{"formula": "a-Si0.76B0.24O1.74N0.09", "xc": "r²SCAN+rVV10", "remark": "a learned potential made the glass", "harmonic heat capacity (500 K) [J/(g K)]": 1.01, "harmonic heat capacity (600 K) [J/(g K)]": 1.09}
{"formula": "a-Bi2O3-Ta2O5-ZrO2 (31.5 mol% Bi2O3 and 29.8 mol% Ta2O5, balance ZrO2)", "xc": "r²SCAN+rVV10", "remark": "a learned potential made the glass", "harmonic heat capacity (100 K) [J/(g K)]": 0.135, "harmonic heat capacity (150 K) [J/(g K)]": 0.191, "harmonic heat capacity (200 K) [J/(g K)]": 0.233, "harmonic heat capacity (250 K) [J/(g K)]": 0.264, "harmonic heat capacity (300 K) [J/(g K)]": 0.287, "harmonic heat capacity (400 K) [J/(g K)]": 0.316}
{"formula": "a-Se42Ge30Te18P10", "xc": "r²SCAN+rVV10", "remark": "a learned potential made the glass", "harmonic heat capacity (500 K) [J/(g K)]": 0.301, "harmonic heat capacity (600 K) [J/(g K)]": 0.303}
{"formula": "amorphous Fe71B18Mo11", "xc": "DFT-r2SCAN", "remark": "a learned potential made the glass", "harmonic heat capacity (100 K) [J/(g K)]": 0.219, "harmonic heat capacity (150 K) [J/(g K)]": 0.308, "harmonic heat capacity (200 K) [J/(g K)]": 0.360, "harmonic heat capacity (250 K) [J/(g K)]": 0.393, "harmonic heat capacity (300 K) [J/(g K)]": 0.414, "harmonic heat capacity (400 K) [J/(g K)]": 0.439}
{"formula": "a-Se31As26Ge26Ga17", "xc": "r²SCAN+rVV10", "remark": "a learned potential made the glass", "harmonic heat capacity (100 K) [J/(g K)]": 0.221, "harmonic heat capacity (150 K) [J/(g K)]": 0.271, "harmonic heat capacity (200 K) [J/(g K)]": 0.295, "harmonic heat capacity (250 K) [J/(g K)]": 0.308, "harmonic heat capacity (300 K) [J/(g K)]": 0.316, "harmonic heat capacity (400 K) [J/(g K)]": 0.323}
{"formula": "amorphous As40Ge30Se30", "xc": "r²SCAN+rVV10", "remark": "a learned potential made the glass", "harmonic heat capacity (100 K) [J/(g K)]": 0.220, "harmonic heat capacity (150 K) [J/(g K)]": 0.269, "harmonic heat capacity (200 K) [J/(g K)]": 0.292, "harmonic heat capacity (250 K) [J/(g K)]": 0.305, "harmonic heat capacity (300 K) [J/(g K)]": 0.312, "harmonic heat capacity (400 K) [J/(g K)]": 0.320}
{"formula": "a-SiO2-BaO (38 mol% BaO, balance SiO2)", "xc": "r²SCAN+rVV10", "remark": "a learned potential made the glass", "harmonic heat capacity (100 K) [J/(g K)]": 0.217, "harmonic heat capacity (150 K) [J/(g K)]": 0.301, "harmonic heat capacity (200 K) [J/(g K)]": 0.367, "harmonic heat capacity (250 K) [J/(g K)]": 0.420, "harmonic heat capacity (300 K) [J/(g K)]": 0.463, "harmonic heat capacity (400 K) [J/(g K)]": 0.528}
{"formula": "a-In2O3-GeO2-SnO2-ZnO (26.1 mol% GeO2, 18.8 mol% SnO2 and 10.1 mol% ZnO, balance In2O3)", "xc": "r²SCAN+rVV10", "remark": "a learned potential made the glass", "harmonic heat capacity (100 K) [J/(g K)]": 0.174, "harmonic heat capacity (150 K) [J/(g K)]": 0.251, "harmonic heat capacity (200 K) [J/(g K)]": 0.311, "harmonic heat capacity (250 K) [J/(g K)]": 0.355, "harmonic heat capacity (300 K) [J/(g K)]": 0.387, "harmonic heat capacity (400 K) [J/(g K)]": 0.428}
{"formula": "Fe57B20Hf13Zr10 amorphous alloy", "xc": "DFT-r2SCAN", "remark": "a learned potential made the glass", "harmonic heat capacity (100 K) [J/(g K)]": 0.188, "harmonic heat capacity (150 K) [J/(g K)]": 0.252, "harmonic heat capacity (200 K) [J/(g K)]": 0.289, "harmonic heat capacity (250 K) [J/(g K)]": 0.313, "harmonic heat capacity (300 K) [J/(g K)]": 0.328, "harmonic heat capacity (400 K) [J/(g K)]": 0.346}
{"formula": "a-C0.72H0.28 (2.498 g/cm3)", "xc": "r²SCAN+rVV10", "remark": "a learned potential made the glass; the glass is under strong stress", "harmonic heat capacity (100 K) [J/(g K)]": 0.101, "harmonic heat capacity (150 K) [J/(g K)]": 0.241, "harmonic heat capacity (200 K) [J/(g K)]": 0.410, "harmonic heat capacity (250 K) [J/(g K)]": 0.593, "harmonic heat capacity (300 K) [J/(g K)]": 0.779, "harmonic heat capacity (400 K) [J/(g K)]": 1.13}
{"formula": "Ni50B35Ta15 amorphous alloy", "xc": "DFT-r2SCAN", "remark": "a learned potential made the glass", "harmonic heat capacity (100 K) [J/(g K)]": 0.167, "harmonic heat capacity (150 K) [J/(g K)]": 0.235, "harmonic heat capacity (200 K) [J/(g K)]": 0.282, "harmonic heat capacity (250 K) [J/(g K)]": 0.314, "harmonic heat capacity (300 K) [J/(g K)]": 0.337, "harmonic heat capacity (400 K) [J/(g K)]": 0.365}
{"formula": "a-Y0.1818Si0.1818O0.6364", "xc": "r²SCAN+rVV10", "remark": "a learned potential made the glass", "harmonic heat capacity (500 K) [J/(g K)]": 0.668, "harmonic heat capacity (600 K) [J/(g K)]": 0.700}
{"formula": "a-HfO2-Al2O3-Ta2O5 (24.7 mol% Al2O3 and 8.7 mol% Ta2O5, balance HfO2)", "xc": "r²SCAN+rVV10", "remark": "a learned potential made the glass", "harmonic heat capacity (500 K) [J/(g K)]": 0.409, "harmonic heat capacity (600 K) [J/(g K)]": 0.425}
{"formula": "a-Y2O3-ZrO2-HfO2-Ta2O5 (29.5 mol% ZrO2, 15.5 mol% HfO2 and 4.7 mol% Ta2O5, balance Y2O3)", "xc": "r²SCAN+rVV10", "remark": "a learned potential made the glass", "harmonic heat capacity (100 K) [J/(g K)]": 0.171, "harmonic heat capacity (150 K) [J/(g K)]": 0.259, "harmonic heat capacity (200 K) [J/(g K)]": 0.326, "harmonic heat capacity (250 K) [J/(g K)]": 0.372, "harmonic heat capacity (300 K) [J/(g K)]": 0.405, "harmonic heat capacity (400 K) [J/(g K)]": 0.446}
{"formula": "a-SiO2-CaO-B2O3-Al2O3 (30.1 mol% CaO, 11.4 mol% B2O3 and 9 mol% Al2O3, balance SiO2)", "xc": "r²SCAN+rVV10", "remark": "a learned potential made the glass", "harmonic heat capacity (100 K) [J/(g K)]": 0.292, "harmonic heat capacity (150 K) [J/(g K)]": 0.447, "harmonic heat capacity (200 K) [J/(g K)]": 0.572, "harmonic heat capacity (250 K) [J/(g K)]": 0.676, "harmonic heat capacity (300 K) [J/(g K)]": 0.761, "harmonic heat capacity (400 K) [J/(g K)]": 0.888}
{"formula": "amorphous Sn64Zr30Zn6 oxide", "xc": "r²SCAN+rVV10", "remark": "a learned potential made the glass", "harmonic heat capacity (500 K) [J/(g K)]": 0.473, "harmonic heat capacity (600 K) [J/(g K)]": 0.489}
{"formula": "a-As0.4Se0.6", "xc": "r²SCAN+rVV10", "remark": "a learned potential made the glass", "harmonic heat capacity (500 K) [J/(g K)]": 0.317, "harmonic heat capacity (600 K) [J/(g K)]": 0.318}
{"formula": "a-B69N31 (2.935 g/cm3)", "xc": "r²SCAN+rVV10", "remark": "a learned potential made the glass", "harmonic heat capacity (100 K) [J/(g K)]": 0.100, "harmonic heat capacity (150 K) [J/(g K)]": 0.267, "harmonic heat capacity (200 K) [J/(g K)]": 0.475, "harmonic heat capacity (250 K) [J/(g K)]": 0.690, "harmonic heat capacity (300 K) [J/(g K)]": 0.890, "harmonic heat capacity (400 K) [J/(g K)]": 1.22}
{"formula": "a-Se34As27Ge21Si18", "xc": "r²SCAN+rVV10", "remark": "a learned potential made the glass", "harmonic heat capacity (100 K) [J/(g K)]": 0.225, "harmonic heat capacity (150 K) [J/(g K)]": 0.280, "harmonic heat capacity (200 K) [J/(g K)]": 0.311, "harmonic heat capacity (250 K) [J/(g K)]": 0.329, "harmonic heat capacity (300 K) [J/(g K)]": 0.340, "harmonic heat capacity (400 K) [J/(g K)]": 0.352}
{"formula": "amorphous HfO2-doped La2O3 (14.8 mol% HfO2)", "xc": "r²SCAN+rVV10", "remark": "a learned potential made the glass", "harmonic heat capacity (500 K) [J/(g K)]": 0.358, "harmonic heat capacity (600 K) [J/(g K)]": 0.364}
{"formula": "Co62Zr17Fe14Ni7 amorphous alloy", "xc": "DFT-r2SCAN", "remark": "a learned potential made the glass", "harmonic heat capacity (500 K) [J/(g K)]": 0.380, "harmonic heat capacity (600 K) [J/(g K)]": 0.383}
{"formula": "a-In2O3-SnO2-ZnO-WO3 (27.7 mol% ZnO, 25.8 mol% In2O3 and 17.6 mol% WO3, balance SnO2)", "xc": "r²SCAN+rVV10", "remark": "a learned potential made the glass", "harmonic heat capacity (500 K) [J/(g K)]": 0.428, "harmonic heat capacity (600 K) [J/(g K)]": 0.442}
{"formula": "amorphous Y79Al16La5 oxide", "xc": "r²SCAN+rVV10", "remark": "a learned potential made the glass", "harmonic heat capacity (100 K) [J/(g K)]": 0.194, "harmonic heat capacity (150 K) [J/(g K)]": 0.297, "harmonic heat capacity (200 K) [J/(g K)]": 0.373, "harmonic heat capacity (250 K) [J/(g K)]": 0.426, "harmonic heat capacity (300 K) [J/(g K)]": 0.464, "harmonic heat capacity (400 K) [J/(g K)]": 0.510}
{"formula": "a-Si0.5N0.34H0.16 (2.310 g/cm3)", "xc": "r²SCAN+rVV10", "remark": "a learned potential made the glass", "harmonic heat capacity (500 K) [J/(g K)]": 1.01, "harmonic heat capacity (600 K) [J/(g K)]": 1.08}
{"formula": "amorphous Zn32Al31In28Sn9 oxide", "xc": "r²SCAN+rVV10", "remark": "a learned potential made the glass", "harmonic heat capacity (100 K) [J/(g K)]": 0.197, "harmonic heat capacity (150 K) [J/(g K)]": 0.292, "harmonic heat capacity (200 K) [J/(g K)]": 0.368, "harmonic heat capacity (250 K) [J/(g K)]": 0.426, "harmonic heat capacity (300 K) [J/(g K)]": 0.469, "harmonic heat capacity (400 K) [J/(g K)]": 0.526}
{"formula": "a-In2O3-Ga2O3-GeO2 (27 mol% Ga2O3 and 19.8 mol% GeO2, balance In2O3)", "xc": "r²SCAN+rVV10", "remark": "a learned potential made the glass", "harmonic heat capacity (100 K) [J/(g K)]": 0.178, "harmonic heat capacity (150 K) [J/(g K)]": 0.259, "harmonic heat capacity (200 K) [J/(g K)]": 0.322, "harmonic heat capacity (250 K) [J/(g K)]": 0.368, "harmonic heat capacity (300 K) [J/(g K)]": 0.402, "harmonic heat capacity (400 K) [J/(g K)]": 0.446}
{"formula": "Fe70B17Si13 amorphous alloy", "xc": "DFT-r2SCAN", "remark": "a learned potential made the glass", "harmonic heat capacity (500 K) [J/(g K)]": 0.525, "harmonic heat capacity (600 K) [J/(g K)]": 0.535}
{"formula": "a-B0.32C0.63H0.05 (2.732 g/cm3)", "xc": "r²SCAN+rVV10", "remark": "a learned potential made the glass; the glass is under strong stress", "harmonic heat capacity (500 K) [J/(g K)]": 1.43, "harmonic heat capacity (600 K) [J/(g K)]": 1.61}
{"formula": "Co82B18 amorphous alloy", "xc": "DFT-r2SCAN", "remark": "a learned potential made the glass", "harmonic heat capacity (100 K) [J/(g K)]": 0.227, "harmonic heat capacity (150 K) [J/(g K)]": 0.320, "harmonic heat capacity (200 K) [J/(g K)]": 0.374, "harmonic heat capacity (250 K) [J/(g K)]": 0.408, "harmonic heat capacity (300 K) [J/(g K)]": 0.430, "harmonic heat capacity (400 K) [J/(g K)]": 0.456}
{"formula": "a-Sb38S35Ge27", "xc": "r²SCAN+rVV10", "remark": "a learned potential made the glass", "harmonic heat capacity (100 K) [J/(g K)]": 0.212, "harmonic heat capacity (150 K) [J/(g K)]": 0.257, "harmonic heat capacity (200 K) [J/(g K)]": 0.281, "harmonic heat capacity (250 K) [J/(g K)]": 0.295, "harmonic heat capacity (300 K) [J/(g K)]": 0.303, "harmonic heat capacity (400 K) [J/(g K)]": 0.311}
{"formula": "amorphous As40Ge10Te50", "xc": "r²SCAN+rVV10", "remark": "a learned potential made the glass", "harmonic heat capacity (100 K) [J/(g K)]": 0.187, "harmonic heat capacity (150 K) [J/(g K)]": 0.215, "harmonic heat capacity (200 K) [J/(g K)]": 0.228, "harmonic heat capacity (250 K) [J/(g K)]": 0.234, "harmonic heat capacity (300 K) [J/(g K)]": 0.238, "harmonic heat capacity (400 K) [J/(g K)]": 0.242}
{"formula": "amorphous Ge21Se68Te11", "xc": "r²SCAN+rVV10", "remark": "a learned potential made the glass", "harmonic heat capacity (100 K) [J/(g K)]": 0.209, "harmonic heat capacity (150 K) [J/(g K)]": 0.249, "harmonic heat capacity (200 K) [J/(g K)]": 0.268, "harmonic heat capacity (250 K) [J/(g K)]": 0.279, "harmonic heat capacity (300 K) [J/(g K)]": 0.285, "harmonic heat capacity (400 K) [J/(g K)]": 0.292}